compound & system & functional & remark & D_0 [eV] \\
\hline
the gas-phase dissociation MgCp2(OH2) → MgCp(OH2) + Cp & - & B2GP-PLYP-D3(BJ)//ωB97X-D3(BJ) & not checked against measurements & 3.42 \\
gas-phase F-atom elimination from WF$_{6}$(thf), leaving WF$_{5}$(thf) & thf: tetrahydrofuran & r²SCAN-D4//ωB97X-D3(BJ) & not checked against measurements & 4.17 \\
gas-phase dissociation GeMe3(OSiH3) → GeMe2(OSiH3) + CH3 & - & CCSD(T)//ωB97X-D3(BJ) & not checked against measurements & 3.49 \\
the gas-phase dissociation ReI5 → ReI4 + I & - & CCSD(T)//ωB97X-D3(BJ) & not checked against measurements & 1.34 \\
isolated pyridine adduct LaCl$_{3}$(py) with one Cl atom split off to give LaCl$_{2}$(py) & py: pyridine & r²SCAN-D4//ωB97X-D3(BJ) & not checked against measurements & 4.99 \\